At the mBEEF level, trigonal Ca2 S3 Y1 (P-3m1) (-1.5% uniaxial strain along [0001]) shows a density of electronic states g(E) within roughly 0.2 eV on either side of the Fermi level of 0.235 states/eV per atom, a ΔE vs. the undeformed cell of 1.251 meV atom⁻¹ and a stress along the uniaxial loading direction (positive for tension) of -1.371 GPa.
According to BLYP, orthorhombic calcium magnesium oxide (Pmmn) (+0.8% biaxial strain in the (001) plane) has a calculated E_gap of 4.14 eV.
According to OFR2, tetragonal Ba1 Mg1 Sr2 (P4mm) (remark: doubtful: it includes the strain energy of another functional's geometry) has a formation enthalpy of -0.03 eV per atom.
At the r2SCAN+SOC level, triclinic Hf1 In1 Nb3 Pd1 (P1) (remark: doubtful: it includes the strain energy of another functional's geometry) shows a formation enthalpy of -0.22 eV per atom.
According to r2SCAN, Lu2CrO6 (I-42m) has an average volume per atom of 12.8 Å^3/atom.
According to r2SCAN+SOC, orthorhombic Al2 Ga3 N4 P1 (Imm2) (remark: doubtful) has a directionally averaged hole effective mass (harmonic mean) of 0.378 m0.
According to r2SCAN, rhombohedral Cd1 Mn2 O6 Sn1 (R3) has a directionally averaged hole effective mass (harmonic mean) of 0.744 m0 and a max. atomic spin moment ms of 4.127 μB.
According to SevenNet-l3i5 (machine-learned potential), MgLa3Y2 (P4/mmm) has a formation enthalpy of -0.02 eV per atom.
At the HSE06 level, tetragonal In1 La1 Si1 Zn2 (I4mm) (remark: doubtful: it includes the strain energy of another functional's geometry) shows a formation enthalpy of -0.42 eV per atom.
At the HSE06 level, In2AlGaP3As (Cm) (+1% biaxial strain in the (010) plane) shows a calculated smallest direct gap of 1.613 eV.
At the PET-OMat-S (machine-learned potential) level, monoclinic Hg2 Mn1 S2 Se2 Zn1 (Cm) (remark: not the ground state) shows an average volume per atom of 25.5 Å^3/atom.
According to AM05, Pt2CuAl (P4/mmm) has an average volume per atom of 13.5 Å^3/atom.
At the PBEsol level, trigonal P1 S2 Y3 (P-3m1) shows an electron-phonon resistivity at 300 K of 18.2 micro-ohm cm.
At the rVV10 level, monoclinic Se4 Sn2 Te2 Ti1 (C2/m) (at 6 GPa) shows a calculated E_gap of 0.00 eV.
At the PBEsol level, trigonal Ge2 Si1 Sn1 (P3m1) (at 1.5 GPa) shows a density of electronic states g(E) within roughly 0.2 eV on either side of the Fermi level of 0.111 states/eV per atom.
According to r2SCAN, trigonal Ba1 I1 O6 Rh1 (P312) (+2.25% shear strain between [11-20] and [0001]) has a static dielectric constant ε0 of 9.7.
According to PBEsol, MgO2 (Pa-3) (-2% biaxial strain in the (001) plane) has an average volume per atom of 9.2 Å^3/atom.
At the PBEsol level, cubic Cu1 In1 Ni1 Ti1 (F-43m) shows a formation enthalpy of -0.28 eV per atom.
At the r2SCAN level, tetragonal Bi1 In4 P2 Sb1 (P-4m2) shows a formation enthalpy of -0.20 eV per atom.
At the PBEsol level, alpha-calcium fluoride (-1.5% uniaxial strain along [111]) shows a minimum optical phonon frequency ω_min at the Γ point (imaginary modes negative) of 250.9 cm⁻¹, an isotropic average of the lattice thermal conductivity tensor at 300 K of 9.752 W m-1 K-1, a phonon thermal conductivity perpendicular to the c-axis at 300 K of 9.431 W m-1 K-1, a κL along the c axis at 300 K of 10.40 W m-1 K-1 and an orientation-averaged phonon thermal conductivity at 300 K for isotopically pure material of 9.802 W m-1 K-1. Measurements on unstrained CaF2 (Fm-3m) find a thermal conductivity of 10 W/(m K) (300 K) and a thermal conductivity of 9.7 W/(m K) (Kodak Irtran 3). Measurements on unstrained CaF2 (fluorite, Fm-3m) find a thermal conductivity of 9.7 W/(m K) (300 K).
According to PET-OMat-S (machine-learned potential), hexagonal Gd1 Ir1 (P63/mmc) (remark: without LO-TO splitting) has a maximum zone-center phonon frequency (no LO-TO splitting) of 141 cm⁻¹.
According to PBEsol, hexagonal B6 Nb1 Ta2 (P6/mmm) has a formation enthalpy of -0.74 eV per atom.
At the r2SCAN level, MoCu4 (I4/mmm) shows an average volume per atom of 12.3 Å^3/atom.
At the LAK level, hexagonal ruthenium monoboride (P-6m2) (+1.2% biaxial strain in the (11-20) plane) shows an average volume per atom of 10.5 Å^3/atom.